Calculated properties

crystal, space group, functional, volume per atom [A^3/atom]
HNiS2, No. 63, DFT (LDA), 13.4
TiSiO4, No. 187, DFT-PBEsol, 20.6